Formula & Case & Functional & Remark & Segregation energy from a substitutional site in bulk Ag (negative if bound) [eV] \\
\hline
Te at the Σ5 (210)[001] symmetric tilt grain boundary in fcc Ag & substituting for Ag 1.3 Å from the boundary plane, one solute atom per 0.75 nm² & r²SCAN & this method missed its lab check & -0.31 \\